Computed values

## atomic C adsorbed on N-terminated ε-TaN(10-11)
rev-vdW-DF2 results
shortest bond from adsorbate C to surface Ta: 2.08 Å